formula; system; functional; remark; result
fragmentation of adsorbed CHCHCHCCH into CHCHCH and CHC adspecies on Al-terminated NiAl(100); -; harmonic transition-state theory on rev-vdW-DF2; this method missed its lab check on barriers; "decadic logarithm of the forward rate coefficient in s⁻¹ at 200 °C -2.1; decadic logarithm of the forward rate coefficient in s⁻¹ at 300 °C 0.5; decadic logarithm of the forward rate coefficient in s⁻¹ at 400 °C 2.4; log10 of the backward rate constant in site⁻¹ s⁻¹ at 300 °C and unit coverages -1.2"
reaction Mo((CH3)3CN)2(N(CH3)2)2* → Mo((CH3)3CN)(N(CH3)2)2* + (CH3)3CN* on Mo(321) precovered with 1.8 (CH3)3CN per nm²; slab area 1.67 × 10⁻¹⁴ cm² per cell; harmonic transition-state theory on RPBE//rev-vdW-DF2; "it may split as it lands; may be too fast, as any rise to the separated fragments isn't counted; the reactant is unbound in this method, so this means little"; "decadic logarithm of the forward rate coefficient in s⁻¹ at 200 °C -2.7; decadic logarithm of the forward rate coefficient in s⁻¹ at 300 °C -0.2; decadic logarithm of the forward rate coefficient in s⁻¹ at 400 °C 1.6"
reaction RuCp2* → Ru(cyclo[CCHCHCHCH])(Cp)* + H* on Al-terminated RuAl(100) precovered with 2.5 (Cp) per nm²; slab area 1.61 × 10⁻¹⁴ cm² per cell; harmonic transition-state theory on RPBE//rev-vdW-DF2; "the saddle has no imaginary mode on a rigid slab; the barrier may be too low, as DFT didn't follow the whole path; DFT didn't follow the whole path; may be too fast, as any rise to the separated fragments isn't counted; the reactant is unbound in this method, so this means little"; "decadic logarithm of the forward rate coefficient in s⁻¹ at 200 °C -14.2; decadic logarithm of the forward rate coefficient in s⁻¹ at 300 °C -9.7; decadic logarithm of the forward rate coefficient in s⁻¹ at 400 °C -6.6"
reaction Ir(EtCp)(chd)* → Ir(EtCp)* + chd* on Ir(111) precovered with 7.4 O per nm²; 1.61 nm² cell, chd: 1,3-cyclohexadiene; harmonic transition-state theory on r2SCAN+rVV10//rev-vdW-DF2; "the same calculation in rev-vdW-DF2 missed its lab check on clean surfaces' barriers; includes a transfer of charge that depends on the cell, and is probably overstated; an adsorbed state may be short-lived; DFT didn't follow the whole path; may be too fast, as any rise to the separated fragments isn't counted"; "decadic logarithm of the forward rate coefficient in s⁻¹ at 200 °C -0.3; decadic logarithm of the forward rate coefficient in s⁻¹ at 300 °C 1.9; decadic logarithm of the forward rate coefficient in s⁻¹ at 400 °C 3.4"
H₂O(a) + O(a) → 2 OH(a) step at the rhodium (100) surface; -; harmonic transition-state theory on optB88-vdW//rev-vdW-DF2; "the same calculation in rev-vdW-DF2 missed its lab check on barriers; the saddle is mainly another motion than the bond's breaking"; "log10 of the forward reaction rate per site in s⁻¹ at unit coverages and 200 °C 11.6; log10 of the forward reaction rate per site in s⁻¹ at unit coverages and 300 °C 11.4; log10 of the forward reaction rate per site in s⁻¹ at unit coverages and 400 °C 11.2"
formation of MoI₃* and HI* from MoI₄* and H* on Si-terminated MoSi₂(10-11) (hexagonal phase); -; harmonic transition-state theory on RPBE//rev-vdW-DF2; "the surface itself rearranges; the path's real top is probably higher; only an estimate, as no saddle converged; further bonds break past the saddle"; "log10 of the forward reaction rate per site in s⁻¹ at unit coverages and 200 °C 5.8; log10 of the forward reaction rate per site in s⁻¹ at unit coverages and 300 °C 7.2; log10 of the forward reaction rate per site in s⁻¹ at unit coverages and 400 °C 8.3; log10 of the backward rate constant in site⁻¹ s⁻¹ at 300 °C and unit coverages 12.6"
reaction Al(N(CH3)2)I2* → Al(N(CH3)2)I* + I* on Al/Cu-terminated η2-CuAl(001) (axes b < c < a); -; harmonic transition-state theory on r2SCAN+rVV10//rev-vdW-DF2; the same calculation in rev-vdW-DF2 missed its lab check on barriers; "decadic logarithm of the forward rate coefficient in s⁻¹ at 200 °C 8.7; decadic logarithm of the forward rate coefficient in s⁻¹ at 300 °C 9.4; decadic logarithm of the forward rate coefficient in s⁻¹ at 400 °C 9.8; log10 of the backward rate constant in site⁻¹ s⁻¹ at 300 °C and unit coverages 8.4; log10 of the reaction probability per gas-surface collision at 300 °C 0.0"
CF* decomposition to C* and F* over carbon-covered Ru(0001) (3.9 C adatoms per nm²); slab area 1.02 × 10⁻¹⁴ cm² per cell; harmonic transition-state theory on RPBE//rev-vdW-DF2; "the layer rearranges into a higher form than its reference, and a lower one may exist; the search may have missed a lower arrangement of the layer"; "decadic logarithm of the forward rate coefficient in s⁻¹ at 200 °C -2.6; decadic logarithm of the forward rate coefficient in s⁻¹ at 300 °C 0.1; decadic logarithm of the forward rate coefficient in s⁻¹ at 400 °C 2.0; log10 of the backward rate constant in site⁻¹ s⁻¹ at 300 °C and unit coverages 4.3"
C₂H₄* dissociation to 2 CH₂* on the Al termination of Ni₂Al₃(10-11); -; harmonic transition-state theory on RPBE//rev-vdW-DF2; -; "decadic logarithm of the forward rate coefficient in s⁻¹ at 200 °C -4.4; decadic logarithm of the forward rate coefficient in s⁻¹ at 300 °C -1.3; decadic logarithm of the forward rate coefficient in s⁻¹ at 400 °C 0.9; log10 of the backward rate constant in site⁻¹ s⁻¹ at 300 °C and unit coverages -4.5; log10 of the reaction probability per gas-surface collision at 300 °C -7.9"
reaction AlCl3* → AlCl2* + Cl* on Al-terminated θ-CuAl2(001) precovered with 3.8 (Cp) per nm²; slab area 1.83 × 10⁻¹⁴ cm² per cell; harmonic transition-state theory on RPBE//rev-vdW-DF2; "the surface itself rearranges; the layer rearranges into a higher form than its reference, and a lower one may exist; the search may have missed a lower arrangement of the layer; only an estimate, as no saddle converged; may be too fast, as any rise to the separated fragments isn't counted"; "decadic logarithm of the forward rate coefficient in s⁻¹ at 200 °C -11.3; decadic logarithm of the forward rate coefficient in s⁻¹ at 300 °C -7.3; decadic logarithm of the forward rate coefficient in s⁻¹ at 400 °C -4.5"
SiHCl₃* dissociation to SiCl₃* and H* on the Ni/Si-terminated NiSi(111) surface at a preadsorbed PF₃ coverage of 2.6 nm⁻²; slab area 1.16 × 10⁻¹⁴ cm² per cell; harmonic transition-state theory on r2SCAN+rVV10//rev-vdW-DF2; "the same calculation in rev-vdW-DF2 missed its lab check on clean surfaces' barriers; may be too fast, as any rise to the separated fragments isn't counted"; "decadic logarithm of the forward rate coefficient in s⁻¹ at 200 °C 4.0; decadic logarithm of the forward rate coefficient in s⁻¹ at 300 °C 5.3; decadic logarithm of the forward rate coefficient in s⁻¹ at 400 °C 6.3; log₁₀ of the reaction probability per gas-surface collision at 300 °C, without blocking by the layer -7.6"
WO(C₂H₅)F₃* + H* -> WOF₃* + C₂H₆* on W (110); -; harmonic transition-state theory on optB88-vdW//rev-vdW-DF2; the same calculation in rev-vdW-DF2 missed its lab check on barriers; "log10 of the forward reaction rate per site in s⁻¹ at unit coverages and 200 °C 1.1; log10 of the forward reaction rate per site in s⁻¹ at unit coverages and 300 °C 3.3; log10 of the forward reaction rate per site in s⁻¹ at unit coverages and 400 °C 4.9; log10 of the backward rate constant in site⁻¹ s⁻¹ at 300 °C and unit coverages -0.8"
the reaction acac* + N2H4* → Hacac* + NH2NH* on Pt(111); Hacac: acetylacetone (enol), acac: acetylacetonate; harmonic transition-state theory on r2SCAN+rVV10//rev-vdW-DF2; "the same calculation in rev-vdW-DF2 missed its lab check on barriers; a lower minimum lies just before the saddle"; "log10 of the forward reaction rate per site in s⁻¹ at unit coverages and 200 °C 11.2; log10 of the forward reaction rate per site in s⁻¹ at unit coverages and 300 °C 11.3; log10 of the forward reaction rate per site in s⁻¹ at unit coverages and 400 °C 11.3"
reaction SiCl4* → SiCl3* + Cl* on Si-terminated CoSi2(111) precovered with 2.7 Me-amd per nm²; 1.49 nm² cell, Me-amd: N,N'-dimethylacetamidinate; harmonic transition-state theory on rev-vdW-DF2; "this method missed its lab check on clean surfaces' barriers; the layer has a lower arrangement that the search missed; the barrier may be too low, as DFT didn't follow the whole path; may be too fast, as any rise to the separated fragments isn't counted"; "decadic logarithm of the forward rate coefficient in s⁻¹ at 200 °C 6.7; decadic logarithm of the forward rate coefficient in s⁻¹ at 300 °C 7.9; decadic logarithm of the forward rate coefficient in s⁻¹ at 400 °C 8.8; log₁₀ of the reaction probability per gas-surface collision at 300 °C, without blocking by the layer -1.3"
CH₃O* + SiI₃* formation from SiI₃OCH₃* on the (210) plane of HfSi with a terminating Si layer (unit cell edges b < c < a); -; harmonic transition-state theory on optB88-vdW//rev-vdW-DF2; "the same calculation in rev-vdW-DF2 missed its lab check on barriers; an adsorbate has partly split; the path may rise further; it probably has a faster way to split; only an estimate, as no saddle converged"; "decadic logarithm of the forward rate coefficient in s⁻¹ at 200 °C 9.4; decadic logarithm of the forward rate coefficient in s⁻¹ at 300 °C 9.8; decadic logarithm of the forward rate coefficient in s⁻¹ at 400 °C 10.1; log10 of the backward rate constant in site⁻¹ s⁻¹ at 300 °C and unit coverages 3.8"
SiF₄* → SiF₃* + F* elementary reaction on Si-terminated ZrSi₂ ((021) facet, axes c < a < b); -; harmonic transition-state theory on rev-vdW-DF2; "this method missed its lab check on barriers; DFT didn't follow the whole path"; "decadic logarithm of the forward rate coefficient in s⁻¹ at 200 °C 9.0; decadic logarithm of the forward rate coefficient in s⁻¹ at 300 °C 9.5; decadic logarithm of the forward rate coefficient in s⁻¹ at 400 °C 9.8; log10 of the backward rate constant in site⁻¹ s⁻¹ at 300 °C and unit coverages 2.8; log10 of the reaction probability per gas-surface collision at 300 °C -3.8"